* C occupying one Si site near the interface between (11-20)-oriented 4H-SiC and its SiO2 overlayer, layer: amorphous SiO2, distance from interface 2: 0.6 Å, bonded atoms: 1 C + 3 O: HSE06 (remark: one site in one model; involves a charge that breaks a bond of the interface's own; this method missed its lab check) 0/-1 trap level above the valence band edge of 4H-SiC 2.47 eV, depth of the 0/-1 charge transition level below the conduction band edge of 4H-SiC 0.66 eV, 0/-1 trap level above the valence band edge of amorphous SiO2 4.59 eV, thermodynamic transition level (0/-1), energy below the conduction band minimum of amorphous SiO2 2.88 eV
* interstitial O defect in the near-interface region of an Al2O3/4H-SiC(0001) stack, 5.0 Å deep on the 4H-SiC side of interface 2, C-face 4H-SiC(000-1)/Al2O3, 1 C + 2 Si bonds at q = +2, 3 Si bonds at q = -2: HSE06 (remark: one site in one model; involves a charge that breaks a bond of the interface's own; this method missed its lab check) 0/-1 trap level above the valence band edge of 4H-SiC 2.54 eV, depth of the 0/-1 charge transition level below the conduction band edge of 4H-SiC 0.60 eV, 0/-1 trap level above the valence band edge of amorphous Al2O3 5.09 eV, thermodynamic transition level (0/-1), energy below the conduction band minimum of amorphous Al2O3 0.35 eV, -1/-2 trap level above the valence band edge of 4H-SiC 2.97 eV, depth of the -1/-2 charge transition level below the conduction band edge of 4H-SiC 0.17 eV